DFT results

α-quartz SiO2(0001) slab at a geminal hydroxyl coverage of 9.7 OH/nm², etch step (*O)2SiF2 + MeOH(g) → (*O)SiF2(OCH3) + *OH (MeOH breaking the Si-O back bond), 1.44 nm² cell
functional: transition-state theory on HSE06-D3(BJ)//r²SCAN+rVV10 with a ωB97M-V cluster correction
remark: r2SCAN+rVV10 missed its lab check on barriers; a higher saddle may lie on the way
log10 of the reaction rate per free site in s⁻¹ from the gas phase at 1 Torr and 250 °C: -5.0
log10 of the reaction rate per free site in s⁻¹ from the gas phase at 1 Torr and 600 °C: -2.5
log10(k/s⁻¹) for barrier crossing from the adsorbed state at 25 °C: -10.4
log10(k/s⁻¹) for barrier crossing from the adsorbed state at 250 °C: -1.1
log10(k/s⁻¹) for barrier crossing from the adsorbed state at 600 °C: 3.9

O vacancy near the Si(001)/SiO2 boundary (model no. 2), 1.4 Å into the Si from interface 1, total charge 0, reaction: Si-Si + H2O → Si-OH + H-Si
functional: HSE06 hybrid DFT
remark: one path at one site in one model; may include a change elsewhere in the stack; not checked against measurements
energy of the reaction-path starting point relative to the neutral site and H2O at infinite separation: 0.05 eV
apparent activation energy relative to the separated neutral site and gas-phase H2O: 1.40 eV
ΔEFS vs. neutral site + H2O(g): 0.10 eV

post-reaction complex for the gas-phase ligand metathesis Ga(CH3)3 + SiH2Cl2 → Ga(CH3)2Cl + SiH2ClCH3, singlet
functional: ωB97X-D3(BJ)
entropy with respect to the infinitely separated reactants (298 K, 1 bar): -153.7 J/(mol K)
bond length d_Ga–Cl of the additional bond between the two reacting species: 2.68 angstrom
Ga–Cl Mayer BO (additional inter-reactant bond): 0.22
sum of Hirshfeld charges on the atoms of the first reactant: 0.09 e

Zn on Al's site near the interface of amorphous Al2O3 on amorphous InGaZn4O7, 5.2 Å into the amorphous Al2O3 from interface 1, at a site bonded to 4 O
functional: HISS
remark: one site in one model; a metastable level in HSE06; the same calculation in HSE06 missed its lab check
+1/0 CTL referenced to the VBM of amorphous InGaZn4O7: 1.66 eV
0/-1 CTL referenced to the VBM of amorphous InGaZn4O7: 1.21 eV

gaseous Si(NMe2)3(OMe), name: tris(dimethylamino)(methoxy)silane
functional: ωB97M-V without VV10//ωB97X-D3(BJ)
remark: not checked against measurements
mean static electronic polarizability ⟨α⟩: 20.9 Å3

elementary step Al(CH3)F2* → Al(CH3)F* + F* at the Al/Co-terminated (110) surface of CoAl
functional: r²SCAN+rVV10//rev-vdW-DF2
remark: the same calculation in rev-vdW-DF2 missed its lab check; the slab's lower magnetic state isn't used
reaction barrier measured from the adsorbed reactant: 0.49 eV
apparent activation barrier, referenced to the gas-phase reactant: -1.37 eV

NH3-induced Si–Si bond scission in the silicon model cluster Si(OH)3–SiH3 in the aqueous phase, 3 further explicit waters, etchant at 1 mol/L, associative path
functional: LC-ωPBE-D3(BJ)/SMD//B3LYP-D4
remark: this method missed its lab check
G(product complex) − G(separated reactants) at 25 °C: -56.6 kJ mol⁻¹

the gas-phase reaction SiI3N(CH3)2 → SiIN(CH3)2 + I2
functional: r²SCAN+rVV10//PBE0-D3(BJ)
remark: not checked against measurements
ΔHr(T = 298 K): 275.9 kJ mol⁻¹

bare Al(111), surface Al atom (bonded to 9 Al, and to Zr of the adsorbate; level with the adsorbate-free surface's top heavy atom; one of 2 alike) beside intact adsorbed ZrCl4, coverage 0.91 per nm²
functional: r²SCAN ΔSCF on r²SCAN+rVV10 geometries
remark: its lab check passed, but had no case like this
Al 2p3/2 core-level binding energy relative to EF (calibrated against one experimental peak): 72.42 eV
Al 2p3/2 chemical shift referenced to the substrate's own Al 2p3/2 line: -0.23 eV
Al 2p3/2 core-level shift excluding final-state screening, relative to the same line of the substrate: -0.26 eV
ΔBE_final(Al 2p3/2) vs. substrate peak: 0.03 eV

gas-phase reaction BCl2(NEtMe) → BHCl2 + MeN=CHMe
functional: CCSD(T)//PBE0-D3(BJ)
remark: not checked against measurements
298 K reaction enthalpy: 209.2 kJ mol⁻¹

bare Ru(0001), surface Ru atom (bonded to 9 Ru, and to I of the adsorbate; level with the adsorbate-free surface's top heavy atom; one of 3 alike) beside reacted EtI (split into C2H5 (on Ru) and I (on Ru)), coverage 0.99 per nm²
functional: RPBE ΔSCF on r²SCAN+rVV10 geometries
remark: its lab check passed, but had no case like this; other products may be lower
Ru 3d5/2 core-level binding energy relative to EF (calibrated against one experimental peak): 279.72 eV
Ru 3d5/2 chemical shift referenced to the substrate's own Ru 3d5/2 line: -0.28 eV

zinc oxide, v_O center, net spin 1 μB at charge +1 and 0 μB at charge 0
functional: HSE06 hybrid DFT
remark: one charge is never the lowest (negative U); such values missed their lab check
relaxation energy in charge state +1, from the equilibrium geometry of charge state 0: 1.08 eV
Huang–Rhys factor S for relaxation in charge state +1 from the geometry of charge state 0: 64
effective phonon energy ħΩ in charge state +1, along the +1/0 configuration coordinate: 14 meV
relaxation energy in charge state 0, from the equilibrium geometry of charge state +1: 1.10 eV
Huang–Rhys factor S for relaxation in charge state 0 from the geometry of charge state +1: 48
effective phonon energy ħΩ in charge state 0, along the +1/0 configuration coordinate: 20 meV

gas-phase reaction SiMe3(NMe2) → SiMe2(NMe2) + Me
functional: a collision-limit estimate on ωB97M-V//PBE0-D3(BJ)
remark: not checked against measurements
log₁₀ of the upper-bound high-pressure-limit rate coefficient in s⁻¹ at 200 °C: -24.1
log₁₀ of the upper-bound high-pressure-limit rate coefficient in s⁻¹ at 300 °C: -16.7
log₁₀ of the upper-bound high-pressure-limit rate coefficient in s⁻¹ at 400 °C: -11.5

LaZn5 intermetallic (P6/mmm, hexagonal), r2SCAN structure
functional: LAK + Boltzmann transport with a constant relaxation time
remark: the same calculation in r2SCAN missed its lab check on Hall coefficients for a constant mean free path
ordinary low-field Hall coefficient RH for B ∥ a at 295 K (negative for electrons): 4.22 ×10⁻¹⁰ m³/C
initial slope dρ_H/dB of the ordinary Hall resistivity at 295 K for B ∥ c (negative if electron-like): 10.0 ×10⁻¹⁰ m³/C
ordinary RH at 295 K (low-field limit, directional average, negative if electron-like): 6.15 ×10⁻¹⁰ m³/C

reaction in which aqueous peracetic acid oxidizes the silicon–hydrogen bond of the Si(GeH3)2(SiH3)-H cluster model for SiGe, 3 further explicit waters, etchant at 1 mol/L, one-step oxidation
functional: LC-ωPBE-D3(BJ)/SMD//B3LYP-D4
remark: this method missed its lab check; the change with temperature is unreliable; B3LYP-D4 and ωB97M-V disagree, so the saddle may be misplaced
log₁₀(k_TST/s⁻¹) per bond (80 °C, [etchant] = 1 M): -12.1

clean molybdenum (110) surface, MoCl5 adsorbed on a full inhibitor layer of acetylacetone (enol) (bound by Hacac → C5H7O2* + ½ H2; 3.3 per nm²), less one molecule per cell,, 1.54 nm² cell
functional: r²SCAN+rVV10
closest approach of the molecule's Cl to any surface Mo atom: 2.42 angstrom
height of the precursor Mo atom above the topmost heavy atom of the undisturbed layer: 0.4 angstrom
net Bader charge on the adsorbed molecule: -1.38 e

Re at the Mo(110)/TaN(0001) coincidence interface with Ta-terminated WC-type TaN, one solute atom per 1.05 nm², matched at 15:14 surface cells, rotated by 0.4°, TaN strained by 1.4% and -0.7%
functional: GGA-PBEsol
remark: the same calculation in r2SCAN missed its lab check; an idealized interface, with no sites tried inside the TaN
change in ideal work of separation per segregant atom, Rice-Wang thermodynamic model, segregant on the Mo fracture surface (negative if embrittling): 0.27 eV

CH3OH_ads → CH3O_ads + H_ads on silicon-terminated CoSi2(111)
functional: rev-vdW-DF2
remark: not checked against measurements
reaction energy for separately adsorbed reactants and products: -0.66 eV

Ge(100)-2×1:H, with a single H on every dimer atom, PH3 adsorbed, 1.28 nm² cell
functional: r²SCAN+rVV10
closest approach of the molecule's P to any surface H atom: 2.92 angstrom

amorphous In-Ga-Zn oxide (In:Ga:Zn = 2:1:1), O atom (bonded to 2 Ga and 2 Zn; 3.06 Å from the defect) at interstitial H (charge -1; as a hydroxyl; nearest metals Ga at 2.3 Å, Ga at 2.4 Å, Zn at 2.6 Å, Zn at 2.6 Å and Zn at 2.6 Å)
functional: r2SCAN meta-GGA
remark: such values missed their lab check; a learned potential made the glass; it may ionize in a larger cell; metals trap two of the electrons, and in HSE06 such forms are almost never as stable as charge +1
¹⁷O C_Q: 2.24 MHz
asymmetry parameter η of the electric field gradient tensor: 0.67

gas-phase dissociative ionization e⁻ + MoO2Cl(OEt) → MoOCl(OEt)⁺ + O + 2 e⁻
functional: CCSD(T)//ωB97X-D3(BJ)
remark: not checked against measurements; some of this molecule's thresholds have a large triples correction
reaction threshold energy from thermochemistry at 0 K: 14.43 eV

an extra Al atom in organosilicate glass (SiCOH) with CH2 as a quarter of its bridges, charge +1, Fermi level at mid-gap, mean over cells' lowest sites
functional: PBEsol on r²SCAN geometries
remark: not checked against measurements; the glass is a bond-switching model
solution energy relative to bulk Al: 1.10 eV
solution energy relative to a free Al atom: -2.70 eV

clean RuAl(110) surface, C atom (in C11H22HfN3; bonded to H and 2 C, and to Al and Ru of the surface) of reacted HfCp(NMe2)3 (split into C11H22HfN3 (on Al and Ru) and H (on Ru)), coverage 1.00 per nm²
functional: r²SCAN ΔSCF on r²SCAN+rVV10 geometries
remark: not checked against measurements; other products may be lower
core-level C 1s binding-energy shift (relative to C bonded to H, 2 C and Hf in gaseous HfCp(NMe2)3, after adding the adsorbate-free surface's work function): -0.76 eV
initial-state part of the C 1s shift (relative to C bonded to H, 2 C and Hf in gaseous HfCp(NMe2)3, after adding the adsorbate-free surface's work function): 1.88 eV
final-state (screening) part of the C 1s shift (relative to C bonded to H, 2 C and Hf in gaseous HfCp(NMe2)3, after adding the adsorbate-free surface's work function): -2.64 eV

the gas-phase dissociation PH2(OMe)⁺ → PH(OMe) + H⁺
functional: ωB97M-V//ωB97X-D3(BJ)
remark: not checked against measurements
fragmentation energy at 0 K: 7.86 eV